Simulation summary

r²SCAN+rVV10 run on Ti-site-substituted SrTiO3 in the perovskite structure (1 Hf per 4 f.u.), (001) film at +2% biaxial strain, space group P1 (remark: not checked against measurements; for one orientation of the dopants) finished: average Sr bond length = 2.753 Å, shortest bond distance involving strontium = 2.577 Å, effective coordination number (ECN) of strontium = 10.5, maximum Sr displacement from the ideal position = 0.15 Å, average Hf bond length = 2.062 Å, shortest bond distance involving hafnium = 2.036 Å
r²SCAN run on one Cl atom replacing one O atom in a-InGaZnO4 cooled at a rate of 3 K ps⁻¹, charge +1, as a chloride ion, with Cl bonded to Zn at 2.45 Å, In at 2.47 Å, Zn at 2.52 Å, In at 2.59 Å (remark: a learned potential made the glass) finished: highest harmonic frequency from a partial Hessian of the defect atoms only = 325 cm-1, atoms-in-molecules (AIM) charge on that chlorine atom = -0.64 e
r²SCAN with semicore states run on In-Ga-Zn oxide (amorphous, 2:3:1 metal atomic ratio), Ga atom (bonded to 4 O at 1.84 to 1.88 Å), defect-free, quenched sample 2 (remark: such values missed their lab check; a learned potential made the glass) finished: ⁷¹Ga QCC (C_Q) = 14.1 MHz
r²SCAN+rVV10 run on a-C:H (36 at.% H, C96H54), one NH3 molecule, at one cell's bottleneck, in a ring of 21 C atoms, centred 1.25 Å from the nearest atom of the undisturbed glass, closest contact H to H 1.65 Å, at the transition state (remark: the glass is a bond-switching model; for the intact gas, which may also react with the glass) finished: 7th highest harmonic eigenfrequency of the guest with the glass immobilised = 580 cm-1, 8th highest harmonic eigenfrequency of the guest with the glass immobilised = 390 cm-1, 9th highest harmonic eigenfrequency of the guest with the glass immobilised = 270 cm-1, 10th highest harmonic eigenfrequency of the guest with the glass immobilised = 210 cm-1, 11th highest harmonic eigenfrequency of the guest with the glass immobilised = 180 cm-1
r²SCAN-D4//ωB97X-D3(BJ) run on gas-phase EI fragmentation pathway WSF4 + e⁻ → WF4 + S⁺ + 2e⁻ (remark: not checked against measurements) finished: thermochemical threshold at 0 K = 15.70 eV
r²SCAN + SOC + a Boltzmann size-effect model run on fluorite-type PtGa2 [Fm-3m], averaged over orientations, single crystal with fully diffuse surfaces (remark: not checked against measurements; its bulk resistivity comes from a calculation that missed its lab check; the phonons aren't converged) finished: thin-film resistivity at 295 K and 5 nm thickness = 19.7 uOhm cm, thin-film resistivity at 295 K and 10 nm thickness = 15.6 uOhm cm, thin-film resistivity at 295 K and 20 nm thickness = 13.5 uOhm cm, thin-film resistivity at 295 K and 50 nm thickness = 12.3 uOhm cm
harmonic transition-state theory on r²SCAN+rVV10//rev-vdW-DF2 run on H2* → 2 H* on Al/Sc-terminated Al3Sc(111) (remark: the same calculation in rev-vdW-DF2 missed its lab check on barriers; DFT didn't follow the whole path) finished: log10 of the forward rate constant in s⁻¹ at 200 °C = 8.6, log10 of the forward rate constant in s⁻¹ at 300 °C = 9.2, log10 of the forward rate constant in s⁻¹ at 400 °C = 9.6, log₁₀(k_−1/s⁻¹), reverse step, per site with θ = 1 for each reacting adsorbate, T = 300 °C = 3.5, log10 of the reactive sticking coefficient at 300 °C = -2.8
rev-vdW-DF2 run on Ti(cyclo[CCHCHCHCHCH]) adsorbed on Al-terminated Al3Ti(110) finished: shortest bond from adsorbate Ti to surface Ti = 2.61 Å, d_min(Ti–Al), adsorbate Ti to surface Al = 2.73 Å, d_min(C–Al), adsorbate C to surface Al = 2.01 Å, longest Ti-C bond length in the adsorbate = 2.40 Å, d_max(C-C) within the adsorbate = 1.46 Å
HSE06+D3(BJ)//r²SCAN+rVV10 run on 2-atom Co cluster on the bare m-HfO2(-111) surface, lowest form found, unreacted with the surface (remark: the same calculation in r2SCAN+rVV10 missed its lab check; rests on an intact structure that is metastable against reacting with the surface) finished: island binding energy per atom with respect to well-separated adatoms (> 0 if bound) = 0.59 eV, energy required to detach a single atom from the cluster onto the bare surface as an isolated adatom = 1.18 eV
HSE06 at r²SCAN's lattice run on wurtzite AlN [P63mc], B on Al's site next to interstitial H, charge +1, Cs symmetry, local vibrational mode: the 2nd highest of 3 finished: ω_harm = 996 cm-1
harmonic transition-state theory on RPBE//rev-vdW-DF2 run on splitting of Si2H6(ads) into 2 SiH3(ads) fragments over Si-terminated tetragonal MoSi2 (112) (remark: DFT didn't follow the whole path) finished: log₁₀(k_−1/s⁻¹), reverse step, per site with θ = 1 for each reacting adsorbate, T = 300 °C = -6.2, log10 of the reactive sticking coefficient at 300 °C = -11.7
r²SCAN on r²SCAN+rVV10 geometries run on hydroxylated α-quartz SiO2(0001) (9.7 geminal OH/nm²), Hf atom (in Cl3Hf; bonded to 3 Cl, and to 2 O of the surface) of the adsorbed product of the step O-H* + HfCl4 → O-HfCl3* + HCl, coverage 0.70 per nm² (remark: the product may have lower forms) finished: initial-state Bader charge of Hf (no core hole) = 2.47 e, Bader charge on Hf in the core-hole state, including the charge of the hole = 2.53 e, number of electrons gained by the adsorbate on core-hole formation from Bader analysis, which overestimates the charge transfer = 0.30
HSE06 run on MgO (magnesia) [Fm-3m], C-for-O substitution, in its lowest form at each charge (remark: not checked against measurements) finished: Ω_rel at q = 0 = 6.8 Å^3
rev-vdW-DF2 run on decomposition of CH3* to CH2* and H* on the Sc/Si-terminated (010) surface of ScSi indexed with c < a < b (remark: the program warned about an electronic state) finished: C-H bond length in the transition state (breaking bond) = 1.81 Å, imaginary frequency of the transition state (magnitude, rigid slab) = 961 cm-1, q_ads(TS), net Bader charge = -1.22 e, zero-point energy correction to the forward activation energy = -0.18 eV
r²SCAN+rVV10 run on tetragonal (P42/nmc) ZrO2:Ba with Ba at a cation-site fraction of 6.25% and compensating V_O at an O-site fraction of 3.12%, clamped to the polar phase's (111) plane at -2% biaxial strain, in its own lowest orientation, one quasi-random Zr30Ba2O62 cell (remark: not checked against measurements; the tetragonal cell is distorted, and is tetragonal only on average) finished: min(a_pc, b_pc, c_pc) = 5.101 Å, intermediate pseudocubic lattice parameter = 5.148 Å, largest pseudocubic lattice parameter = 5.200 Å
r²SCAN+rVV10 run on single Ru adatom on a free-standing pristine 1H-WS2 monolayer (remark: not checked against measurements; assumes that the spin changes freely) finished: permeation barrier across the sheet, referenced to the landing site = 4.10 eV
ωB97M-V/SMD//B3LYP-D4 with no outer waters run on [Sn(NH3)(OH)(H2O)3]+ in water, roughly square pyramidal, singlet finished: E(HOMO) = -9.236 eV, E_LUMO (possibly a diffuse state) = 0.662 eV, gas-to-solution transfer energy (continuum solvent model) = -312.0 kJ mol⁻¹, dipole moment in the center-of-mass frame = 5.28 D
r²SCAN run on ZrN (zirconium mononitride) [Fm-3m], freestanding 1.83 nm thick membrane with (100) surface orientation, made, 8 atomic layers, 300 K, current along [001] (remark: not checked against measurements) finished: Sharvin conductance per unit width = 22.3 G₀/nm, specific ballistic conductance G_b/A = 0.941 ×10¹⁵ S/m², specific ballistic conductance (G/A) divided by its bulk value = 0.896, CRTA conductivity divided by the bulk value at identical τ = 0.818
r²SCAN+rVV10 run on H-free amorphous silicon oxycarbide with 9 at.% C (Si42C10O64 model), reaction Si-O + HF → Si-F + H-O of one molecule with one Si-O bond, at one 1.61 Å bond picked as typical, with the attacked Si bonded to 4 O, and the leaving O to 2 Si at an angle of 122° to the bond (remark: this method missed its lab check on reaction energies; the glass is a bond-switching model; the attacked bond doesn't fully break) finished: ΔG_r (T = 25 °C, p_i = 1 bar for every gas) = 0.58 eV, ΔG_r (T = 400 °C, p_i = 1 bar for every gas) = 1.14 eV, ΔG_r (T = 900 °C, p_i = 1 bar for every gas) = 1.85 eV
r²SCAN+rVV10 run on Hf(NEtMe)4 adsorbed on Si(100)-(2×1), with one Cl on each dimer atom, coverage 0.42 per nm², intact (remark: the gap nearly closes, so it's sensitive to the cell and method) finished: closest nonbonded contact between adsorbate Hf and surface Cl = 4.17 Å, maximum change in Hf–N bond length upon adsorption = -0.017 Å, maximum change in C–H bond length upon adsorption = 0.011 Å
r²SCAN + harmonic transition-state theory run on an O vacancy near the interface of amorphous Al2O3 on amorphous InGa3Zn2O8, 0.8 Å into the amorphous InGa3Zn2O8 from interface 2, total charge 0, reaction: the O vacancy + H2 → 2 H on its cations (remark: one path at one site in one model; only H's modes are counted; no tunnelling; not checked against measurements) finished: deuterium kinetic isotope effect (k_H/k_D) for the backward reaction at 125 °C = 1.4, deuterium kinetic isotope effect (k_H/k_D) for the backward reaction at 400 °C = 1.3
r²SCAN run on interstitial hydrogen in amorphous indium gallium zinc oxide (In:Ga:Zn = 1:1:4), 156-atom sample no. 4, Fermi level at the conduction band minimum, against ½H2 (remark: a learned potential made the glass; not checked against measurements) finished: defect formation energy at the lowest-energy site, q = +1 = -0.97 eV, minimum E_form over sites (q = -1, non-hydride structures omitted at q = -1) = 0.35 eV
scalar-relativistic r²SCAN run on isolated neutral Ni–Zn diatomic system, lowest electronic state found, relative to the separate atoms (remark: not checked against measurements) finished: potential energy of interaction with the atoms 1.2 Å apart = 33.94 eV, potential energy of interaction with the atoms 1.3 Å apart = 20.80 eV, potential energy of interaction with the atoms 1.4 Å apart = 12.61 eV, potential energy of interaction with the atoms 1.5 Å apart = 7.504 eV, potential energy of interaction with the atoms 1.6 Å apart = 4.337 eV, potential energy of interaction with the atoms 1.8 Å apart = 1.040 eV
PBE0-D3(BJ)/SMD//B3LYP-D4 run on aqueous reaction Si(NH2)3-N(SiH3)2 + HF + H3O⁺ (Si–N cleavage, silicon nitride cluster model), 3 further explicit waters, etchant at 1 mol/L, its parts already together, associative path (remark: this method missed its lab check; the change with temperature is unreliable; probably overstates the barrier, as another protonated group would leave first; ωB97M-V's Si-N barriers are far below those from measured etch rates) finished: log10(k_Eyring/s⁻¹) per bond at 80 °C with 1 mol/L pre-associated etchant = 1.5
LAK + a wind-force scattering model run on Mo (molybdenum) [Im-3m], exchange of a solute Si atom with a neighboring Mo vacancy, 2.73 Å jump with fractional vector 0.5, 0.5, 0.5 (remark: the same calculation in r2SCAN missed its lab check; its sign is often wrong in transition metals) finished: wind effective charge–resistivity product K for current along the hop direction (negative if the atom is pushed with the electrons) = 83 uOhm cm
PBEsol run on a 6-atom Ru cluster on β-Si3N4(10-10) with 4.5 NH2 and 4.5 NH per nm², lowest form found, unreacted with the surface (remark: the same calculation in r2SCAN+rVV10 missed its lab check; may include a change of the surface itself; an atom lies within the surface; rests on an intact structure that is metastable against reacting with the surface) finished: energy required to detach a single atom from the cluster onto the bare surface as an isolated adatom = 3.02 eV
scalar-relativistic ωB97M-V run on isolated neutral Na–Sr diatomic system, lowest electronic state found, relative to the separate atoms (remark: not checked against measurements) finished: potential energy of interaction with the atoms 0.2 Å apart = 7998.2 eV, potential energy of interaction with the atoms 0.25 Å apart = 5014.8 eV, potential energy of interaction with the atoms 0.3 Å apart = 3280.8 eV, potential energy of interaction with the atoms 0.35 Å apart = 2236.7 eV, potential energy of interaction with the atoms 0.4 Å apart = 1588.0 eV, potential energy of interaction with the atoms 0.45 Å apart = 1168.6 eV
CCSD(T)//ωB97X-D3(BJ) run on the gas-phase dissociative electron attachment e⁻ + SnMe2(OH)2 → SnMe2(OH)⁻ + OH (remark: not checked against measurements) finished: thermochemical threshold at 0 K = 2.22 eV
r²SCAN+rVV10 run on tetragonal (P42/nmc) ZrO2 with Se on 1.56% of the anion sites, stress-free, Zr32O63Se cell (remark: not checked against measurements; the tetragonal cell is distorted, and is tetragonal only on average) finished: min(a_pc, b_pc, c_pc) = 5.118 Å, intermediate pseudocubic lattice parameter = 5.119 Å, largest pseudocubic lattice parameter = 5.264 Å
transition-state theory on r²SCAN+rVV10 run on amorphous WO3 with 4.1 OH per nm² (a model of tungsten's native oxide), reaction Ru(acac)2(CO)2 → Ru(acac)(CO)2* + acac* (Ru(acac)2(CO)2 = bis(acetylacetonato)dicarbonylruthenium), 1.46 nm² cell, gas at 10 Pa (remark: this method missed its lab check on sticking probabilities; one patch of a glass that a learned potential made; with estimated vibrations) finished: log10 of the first-order pre-exponential factor for reaction of the adsorbed species in s⁻¹ at 250 °C = 13.4, decadic logarithm of the rate coefficient in s⁻¹ for reaction out of the adsorbed state at 250 °C = -9.2
LDA run on perovskite-structured BaSnO3, (001) film at +3% biaxial strain, space group Fmmm, pseudocubic axes a ≤ b (remark: the same calculation in r2SCAN+rVV10 missed its lab check; its symmetry isn't settled; the gap is narrow, which makes responses unsure; r2SCAN+rVV10 missed a lab check of how strain shifts anatase's soft mode) finished: ratio of the soft-mode dielectric strength to the ionic permittivity along a = 0.34, ratio of the soft-mode dielectric strength to the ionic permittivity along b = 0.37, soft-mode dielectric strength normalised to the sum over all polar phonons (E ∥ c) = 0.44
r²SCAN+rVV10//rev-vdW-DF2 run on SiClI2 adsorbed on Si-terminated ZrSi2(021) (axes c < a < b) (remark: the same calculation in rev-vdW-DF2 missed its lab check) finished: formation energy referenced to gas-phase HCl, SiH4, HI and H2 = -3.63 eV